BaHOI [Pnma], Y substituting for Ba, 1 in 8
functional: DD-r2SCANH
computed widest gap near the Fermi level: 4.066 eV
computed gap between filled and empty levels: 1.995 eV
net spin moment of the cell: 1 μB

Sc2Cu2Zn [P4/mbm], (100) face, d_slab = 7.0 Å
functional: mBEEF
work function: 3.5 eV

Co3Cu [Pmmn]
functional: SevenNet-0 (machine-learned potential)
formation energy: 0.1 eV per atom

CuAg3Ga2Al2Te8 [C2]
functional: PET-OMAD-S (machine-learned potential)
transverse speed of sound in a polycrystal: 1.783 km/s
elastic Debye temperature: 193.3 K

α-Ga2O3 [R-3c], (0001) surface, 6.7 Å film
functional: r2SCAN
surface energy: 1.2 J/m²

PtPd4Cu3 [Pmma], neutral missing platinum atom, 32 atoms per supercell, pure elements as reference
functional: BEEF-vdW
remark: doubtful: it includes the strain energy of another functional's geometry
formation energy: 0.9 eV

copper(II) tantalate [P-1], titanium atom occupying a tantalum lattice site, site fraction 1/8
functional: HSE06
remark: not the ground state
computed gap between filled and empty levels: 1.953 eV
net spin moment of the cell: 3 μB
largest spin moment on one atom: 0.777 μB

Ru4RhAl5 [P4/mmm], iron atom occupying a ruthenium lattice site (site 1 of 2), site fraction 1/16
functional: r2SCAN
lattice constant a: 2.984 Å
lattice constant c: 14.89 Å
mean distance from the doped site to its 8 nearest neighbours: 2.652 Å
change in volume per atom: 0.145 %